DFT results

| Compound | Symmetry | Case | Functional | Remark | Result |
|---|---|---|---|---|---|
| La3Ti2N3O4 | I-4m2, No. 119 | at 8 GPa | DFT (PBEsol) | - | harmonic average of the effective mass of holes over crystal directions 0.557 m_0 |
| ordered Ga0.5Al0.5N | Cm, No. 8 | (001) biaxial strain, ε∥ = +2.4%, ε⊥ = 0 | DFT (PBE) | - | harmonic average of the effective mass of holes over crystal directions 0.616 m_0; energy difference ΔE with respect to the unstrained lattice 16.39 meV/atom; average in-plane stress (tensile positive) 9.453 GPa |
| SnPbSSe | - | sheet, +1.5% biaxial strain in its plane | GLLB-SC | - | harmonic average of the effective mass of holes over crystal directions 0.247 m_0 |
| LiLaHfZrO6 | I-4, No. 82 | - | DFT (PBE) | - | harmonic average of the effective mass of holes over crystal directions 1.163 m_0 |
| ordered Na0.5K0.5NbO3 | R3, No. 146 | - | AM05 | doubtful | harmonic average of the effective mass of holes over crystal directions 1.637 m_0 |
| SrMn2O4 | C2/c, No. 15 | - | DFT (PBE) | - | harmonic average of the effective mass of holes over crystal directions 2.229 m_0; maximum site-projected spin moment 3.478 μ_B |
| InGaN2 | P3m1 | -1% uniaxial strain along [0001] | revPBE | - | harmonic average of the effective mass of holes over crystal directions 0.206 m_0 |
| ZrSi2O6 | C222, No. 21 | shear strain of +1.5% between the [001] and [100] directions | DFT (PBE) | doubtful | harmonic average of the effective mass of holes over crystal directions 2.012 m_0 |
| YSc2InN4 | P2/m | -1% uniaxial strain along [001] | DFT (PBEsol) | - | harmonic average of the effective mass of holes over crystal directions 0.400 m_0; energy difference ΔE with respect to the unstrained lattice 1.299 meV/atom; uniaxial normal stress (compression negative) -3.367 GPa |
| ordered Ba0.5Sr0.5F2 | Fd-3m, No. 227 | - | PBEsol+D3(BJ) | doubtful | harmonic average of the effective mass of holes over crystal directions 4.107 m_0 |
| Li2HOCl | Pnma, No. 62 | - | DFT (PBEsol) | doubtful | harmonic average of the effective mass of holes over crystal directions 3.980 m_0 |
| ordered W0.25Mo0.75Te2 | Pmm2, No. 25 | - | rev-vdW-DF2 | doubtful | harmonic average of the effective mass of holes over crystal directions 1.526 m_0 |
| WSeTe | - | sheet | DFT (PBE) | - | harmonic average of the effective mass of holes over crystal directions 0.448 m_0 |
| ordered In0.5Ga0.5AlO3 | P-3m1, No. 164 | - | DFT (LDA) | - | harmonic average of the effective mass of holes over crystal directions 1.404 m_0 |
| BiSbS3 | C2/m, No. 12 | fixed BiSbSe3 cell | rVV10 | doubtful | harmonic average of the effective mass of holes over crystal directions 2.266 m_0 |
| Na2Pb2Cl3I3 | P-4m2 | - | DFT (LDA) | - | harmonic average of the effective mass of holes over crystal directions 0.501 m_0 |